Compound  Space group  System  Functional  Remark  Result
Zn4SSePo2  I-42m  -  DFT-HSE06  -  cell volume per atom 26.4 Å³ per atom
La2S2HF  Pmmn  -  DFT-PBEsol  -  E − E(P-6m2 ordering) -2.775 meV atom⁻¹
Pt7Ge  Fm-3m  -  PET-OMat-S (machine-learned potential)  -  Voigt–Reuss–Hill shear modulus 34.03 GPa; isotropic Young's modulus in the Voigt–Reuss–Hill (VRH) scheme 97.07 GPa; elastic modulus C11 244.0 GPa; elastic modulus C12 206.2 GPa; elastic modulus C44 50.46 GPa; Poisson's ratio (Hill) 0.426
α-titanium(III) chloride  -  at the lattice parameters of VCl3  r2SCAN+rVV10  -  net spin moment 0.25 μB per atom
ZrPt2Se6  C2/m  -  rev-vdW-DF2  doubtful: the gap is so narrow that the bands may be inverted  electron effective mass m* 0.58 m0
CoFe8Ni3  P2/m  -  EAM (force field)  -  bulk modulus 159 GPa
Ag3TaSeTe3  R3m  -  PET-OMat-S (machine-learned potential)  -  min. optical phonon freq. at Γ (imag. as negative) 26.39 cm^-1
BaMgAg2As2O8  P-3  -  DFT-r2SCAN  -  cell volume per atom 13.6 Å³ per atom
Y2AgZn4Ga3  P-4m2  -  OFR2  doubtful: it includes the strain energy of another functional's geometry  ΔE_f -0.43 eV per atom
YRh2B2C  I4/mmm  -  DFT (LDA)  -  electronic DOS in a window of about ±0.2 eV centered on the Fermi energy 0.339 states/eV per atom
ZnBiNO  P4/nmm  at 12 GPa  r2SCAN-L  -  absorption edge at α = 10 μm⁻¹ 2.107 eV; 589 nm reflectivity 39.91 %; 589 nm refractive index 4.381; imaginary part of the refractive index at 589 nm 0.457; 193 nm refractive index 1.890; imaginary part of the refractive index at 193 nm 1.544
FeCo4Ni8  C2/m  -  DFT-PBEsol  -  min. optical phonon freq. at Γ (imag. as negative) 104.0 cm^-1